At the r2SCAN level, B19 TiAu (100) (13.8 Å thin film) shows a net magnetic moment of 0.66 μB/atom.

According to SCAN+rVV10, ordered CdSe₀.₅Te₀.₅ (100) [P4/nmm] (8.3 Å thin film) (remark: doubtful: it includes the strain energy of another functional's geometry) has a surface energy of 0.23 J/m2.

According to r2SCAN, a neutral Se vacancy defect (site 3 of 3) in Sc₆PtSe₅ [C2/m] (36 atoms per supercell) has a mean outward shift of the defect site's first shell of neighbours of -0.004 Å and a largest shift of a host atom of 0.036 Å.

At the PBEsol level, an Ag dopant on a Cd site in Cd₂GeAs₄ [Pnma] (substitution level 1/8) shows a substitution energy of 0.49 eV.

At the PBEsol level, LaAu₃Ge (010) [Cm] (9.7 Å thin film) shows a density of states within about 0.2 eV of the Fermi level of 0.397 states/eV per atom.

According to PBEsol, a neutral native Rh interstitial in Ca₂RuRh₃Si₄ [P4̄m2] (30-atom supercell, elemental reference states) has a formation energy of 1.23 eV.

According to PBEsol, Rh2Co3 [I4/mmm] has a volume of 11.8 Å³/atom.

According to SOGGA11, a neutral interstitial N atom in MgZr₉In₂ [P4/mmm] (24 atoms per supercell) has a density of states within about 0.4 eV of the Fermi level of 0.952 states/eV per atom.

At the HISS level, YFeF₆ [Fm3̄m] shows a computed band gap of 6.57 eV.

At the HISS+SOC level, the (100) surface of LaAu2GaSn [P4/nmm] (4.5 Å film) (remark: doubtful: it includes the strain energy of another functional's geometry) shows a surface energy of 1.02 J/m2.

According to HSE06, BaAl₂O₄ [Ama2] has a computed widest gap near the Fermi level of 5.594 eV and a computed gap between filled and empty levels of 5.594 eV. In experiments on BaAl2O4 (P63), the band gap is 5.8 eV (approximate).

According to PBEsol, ordered NiGe₀.₂₅Si₀.₇₅ (100) [Pmn2₁] (8.3 Å thin film) has a surface energy of 2.01 J/m2.

At the HSE06 level, La₃FeC₃ (001) [Cmcm] (5.4 Å thin film) (remark: doubtful) shows a work function of 2.34 eV.

At the SevenNet-0 (machine-learned potential) level, a Sr dopant on a Ca site (site 1 of 3) in breyite (CaSiO₃) (substitution level 1/6) shows a substitution energy of 0.17 eV.

According to r2SCAN, a Lu dopant on a Hf site in Mg₂HfSnO₆ [R3] (substitution level 1/4) has a lattice constant a of 5.263 Å, a lattice constant c of 14.19 Å and a change in volume per atom of 0.875 %.

At the MACE-MPA-0 (machine-learned potential) level, Y₃Au₄Ga₂ (010) [C2/m] (6.8 Å thin film) shows a surface energy of 1.08 J/m2.

At the MACE-MPA-0 (machine-learned potential) level, TiCoAl₄ [Amm2] shows a formation energy of -0.34 eV/atom.

According to HSE06, YbCeSe₃ (100) [Cmcm] (4.0 Å thin film) has a computed band gap of 0.69 eV.

According to PBEsol, Ga₃SiSn₄Bi₄ [Cm] has a formation energy of 0.10 eV/atom.

According to GAM, the (001) surface of AgZn4 [I4/mmm] (9.6 Å film) has a work function of 3.98 eV.

At the r2SCAN level, the (110) surface of TiNbRu2 [P4/mmm] (4.3 Å film) shows a work function of 4.35 eV.

According to GW (G₀W₀@HSE06), KSrCaBiO5 [Imm2] has a computed band gap of 3.83 eV.

At the LDA level, a neutral Hf vacancy defect (next to 2 S and 4 Se) in a sheet of HfSSe (36 atoms per supercell) shows a computed widest gap near the Fermi level of 0.836 eV and a computed gap between filled and empty levels of 0.836 eV.

At the r2SCAN level, MoCo₈ (110) [I4/mmm] (15.8 Å thin film) shows a density of states within about 0.2 eV of the Fermi level of 0.925 states/eV per atom, a spin polarisation near the Fermi level of -22.51 % and a largest spin moment on one atom of 1.886 μB.